{"compound": "strontium zinc antimonide (Sr₂ZnSb₂)", "space_group": "Cmc2₁, no. 36", "system": "(100) surface plane, film thickness 4.6 Å", "method": "DFT-r2SCAN", "E_vac − E_CBM [eV]": 1.47}